## EuSc2O4I [P4/mmm]
r²SCAN results
remark: doubtful
hole effective mass m_h* harmonically averaged over directions: 1.589 mₑ

## BeMgSi2P4 [I-4, #82]
PBEsol results
hole effective mass m_h* harmonically averaged over directions: 0.368 mₑ
G_Hill: 46.00 GPa
isotropic Young's modulus in the Voigt–Reuss–Hill (VRH) scheme: 117.1 GPa
highest zone-center phonon frequency of the computed cell: 523.7 cm^-1
Poisson's ratio (Hill): 0.273
v_L (polycrystal): 7.866 km/s

## SnMg2SiN4 [I-42m, #121]
r2SCAN-L results
hole effective mass m_h* harmonically averaged over directions: 1.452 mₑ

## PbSi7C8 [F-43m, #216]
mBJ results
hole effective mass m_h* harmonically averaged over directions: 0.590 mₑ

## HfHgI6 [R-3, #148]
rMGGAC results
hole effective mass m_h* harmonically averaged over directions: 0.763 mₑ

## Ca2V2O7 (calcium pyrovanadate) [C2/m, #12]
PBEsol results
remark: doubtful
hole effective mass m_h* harmonically averaged over directions: 3.854 mₑ

## GaAl2As3 [C2221]
SCAN results
hole effective mass m_h* harmonically averaged over directions: 0.210 mₑ

## HgK2SiSe4 [I-42m, #121]
PBEsol results
hole effective mass m_h* harmonically averaged over directions: 1.020 mₑ
G_Hill: 11.27 GPa
isotropic Young's modulus in the Voigt–Reuss–Hill (VRH) scheme: 29.20 GPa
C11: 39.33 GPa
C12: 14.32 GPa

## Sc2SnSi3O11 [P1]
MS1 results
remark: doubtful
hole effective mass m_h* harmonically averaged over directions: 5.459 mₑ

## CsSiS3 [P-1, #2]
PBEsol results
remark: doubtful
hole effective mass m_h* harmonically averaged over directions: 1.469 mₑ

## GaAgSTe [Cc, #9]
r2SCAN+D3(BJ)+SOC results
hole effective mass m_h* harmonically averaged over directions: 0.255 mₑ

## Ga7P4As3 [R3m]
PBEsol results
hole effective mass m_h* harmonically averaged over directions: 0.152 mₑ
G_Hill: 48.61 GPa
isotropic Young's modulus in the Voigt–Reuss–Hill (VRH) scheme: 120.7 GPa
C11: 150.8 GPa
C12: 45.70 GPa

## ZnCsSb [P63/mmc, #194]
PBEsol results
hole effective mass m_h* harmonically averaged over directions: 0.080 mₑ
G_Hill: 17.98 GPa
isotropic Young's modulus in the Voigt–Reuss–Hill (VRH) scheme: 44.13 GPa
C11: 71.15 GPa
C12: 22.84 GPa

## Ca3SrSiGeO8 [C2, #5]
PBEsol results
remark: doubtful
hole effective mass m_h* harmonically averaged over directions: 1.816 mₑ

## CaSrNI [P63mc, #186]
r2SCAN+D4 results
hole effective mass m_h* harmonically averaged over directions: 5.853 mₑ

## Na2TeCl2Br4 [I4/m]
rMGGAC results
hole effective mass m_h* harmonically averaged over directions: 1.406 mₑ